Calculated properties

Formula & Symmetry & System & Theory & Remark & Result \\
\hline
IrPt2 & - & (10-10) film, about 12 Å thick ({211} on the underlying cubic axes), with Ag for the outermost Pt & DFT-LDA & - & density of states within about 0.2 eV of the Fermi energy 1.248 states/eV per atom \\
Co$_{2}$PtNi & I4/mmm, tetragonal & (100) slab, film thickness 7.2 Å & r2SCAN meta-GGA & - & density of states within about 0.2 eV of the Fermi energy 0.917 states/eV per atom; spin polarization P close to the Fermi level -71.42 %; maximum local spin moment 2.210 μ_B \\
CuFeSb & - & (100)-oriented film, around 8 angstroms thick, outermost copper swapped out for gold & r2SCAN meta-GGA & - & density of states within about 0.2 eV of the Fermi energy 0.471 states/eV per atom; spin polarization P close to the Fermi level -13.89 %; maximum local spin moment 2.851 μ_B \\
CeNiZn & P$\bar{6}$2m, hexagonal & - & r2SCAN meta-GGA & - & density of states within about 0.2 eV of the Fermi energy 1.255 states/eV per atom \\
ScZr4Ru5 & P4/mmm & (110) surface, 9.1 Å film & vdW-DF-cx & - & density of states within about 0.2 eV of the Fermi energy 0.890 states/eV per atom \\
MgPd$_{2}$Ga & Fm$\bar{3}$m, cubic & - & r2SCAN meta-GGA & - & density of states within about 0.2 eV of the Fermi energy 0.375 states/eV per atom; average electron speed at the Fermi level 9.139 10⁵ m/s \\
Nb$_{4}$NiP & P4/mcc, tetragonal & (101) slab, film thickness 3.8 Å & r2SCAN meta-GGA & - & density of states within about 0.2 eV of the Fermi energy 0.892 states/eV per atom \\
HfTaSe$_{2}$Te$_{2}$ & P2/m, monoclinic & free-standing 2D crystal, 3L & HSE06+D3(BJ) & - & density of states within about 0.2 eV of the Fermi energy 0.371 states/eV per atom \\
In$_{3}$Te & Pnma, orthorhombic & (001) slab, film thickness 16.1 Å & BEEF-vdW & doubtful & density of states within about 0.2 eV of the Fermi energy 0.357 states/eV per atom \\
Ru$_{3}$Ir & P$\bar{6}$m2, hexagonal & (11$\bar{2}$0) slab, film thickness 4.0 Å & r2SCAN meta-GGA & doubtful & density of states within about 0.2 eV of the Fermi energy 1.503 states/eV per atom \\
Y$_{6}$CoCu$_{5}$ & Immm, orthorhombic & (001) slab, film thickness 21.6 Å & BEEF-vdW & - & density of states within about 0.2 eV of the Fermi energy 0.819 states/eV per atom \\
CuPSe & Pnma & (001) surface, 5.4 Å film & r2SCAN meta-GGA & doubtful & density of states within about 0.2 eV of the Fermi energy 0.370 states/eV per atom \\
TiCoGe$_{2}$ & P4/nmm, tetragonal & (100) slab, film thickness 5.5 Å & GGA-PBEsol & - & density of states within about 0.2 eV of the Fermi energy 0.855 states/eV per atom \\
NiCu$_{5}$ & P$\bar{3}$m1, trigonal & (11$\bar{2}$0) slab, film thickness 5.0 Å & HSE06 hybrid DFT & - & density of states within about 0.2 eV of the Fermi energy 0.249 states/eV per atom; spin polarization P close to the Fermi level -2.86 %; maximum local spin moment 1.060 μ_B \\
W & Pm-3n & (110) surface, 11.6 Å film & HSE03 & - & density of states within about 0.2 eV of the Fermi energy 0.712 states/eV per atom \\
Zr3In & P63/mmc & (10-10) surface, 10.8 Å film & vdW-DF3-opt2 & - & density of states within about 0.2 eV of the Fermi energy 1.020 states/eV per atom \\